DFT results

At the HSE06 ΔSCF on r2SCAN+rVV10 geometries level, an O atom (bonded to C, and to Hf of the surface) of intact adsorbed Mo(CO)6 on amorphous HfO<sub>2</sub> with a surface fluorine density of 6.7 nm⁻² (coverage 0.84 × 10¹⁴ cm⁻²) (remark: its lab check passed, but had no case like this; one small patch, and a learned potential made the glass; the surface is metastable, as it has a lower form) shows a core-level O 1s binding energy (from the vacuum level of the adsorbate-free surface, calibrated to one measured line) of 539.76 eV and a core-level O 1s binding-energy shift (relative to the substrate's own line) of 4.14 eV.
According to PBEsol ΔSCF on r2SCAN+rVV10 geometries, a surface O atom (bonded to Si, and to Fe of the adsorbate; 0.3 Å below the adsorbate-free surface's top heavy atom) beside the adsorbed product of the step O-Fe(C5H5)* + H2O → O-Fe(OH)* + CpH (earlier: FeCp2 binds at O-H and loses Cp as CpH) on hydroxylated α-cristobalite SiO<sub>2</sub>(101) (single silanols, 4.9 OH/nm²) (coverage 0.61 × 10¹⁴ cm⁻²) (remark: its lab check passed, but had no case like this; the product may have lower forms; less sure, as electrons probably drifted into a level that the hole pulls down) has a core-level O 1s binding energy (from the vacuum level of the adsorbate-free surface, calibrated to one measured line) of 536.41 eV and a core-level O 1s binding-energy shift (relative to the substrate's own line) of -1.53 eV.
According to PBEsol ΔSCF on r2SCAN+rVV10 geometries, a surface O atom (bonded to H and 2 Zn; accepting an H bond from N; 0.4 Å above the adsorbate-free surface's top heavy atom) beside intact adsorbed HNMe2 on hydroxyl-terminated wurtzite ZnO(0001) with bridging OH at a surface density of 5.6 nm⁻² (coverage 0.92 × 10¹⁴ cm⁻²) (remark: the slab has an unscreened polarization field; the slab's own field lowers the top's lines by roughly 0.2 eV against the substrate's; a bond of the surface opens) has a core-level O 1s binding energy (from the vacuum level of the adsorbate-free surface, calibrated to one measured line) of 534.63 eV and a core-level O 1s binding-energy shift (relative to the substrate's own line) of 1.11 eV.
According to HSE06 ΔSCF on r2SCAN+rVV10 geometries, a surface O atom (bonded to 3 Al, and to C of the adsorbate; level with the adsorbate-free surface's top heavy atom) beside intact adsorbed C2H2 on bare, unpassivated (0001) surface of the α polymorph of Al<sub>2</sub>O<sub>3</sub> (coverage 0.73 × 10¹⁴ cm⁻²) has a core-level O 1s binding energy (from the vacuum level of the adsorbate-free surface, calibrated to one measured line) of 537.00 eV and a core-level O 1s binding-energy shift (relative to the substrate's own line) of 1.76 eV.